Computed values

According to LDA, a (110)-oriented cubic ScTiIrNi surface (No. 216) (6.6 Å film) has a work function φ of 3.73 eV.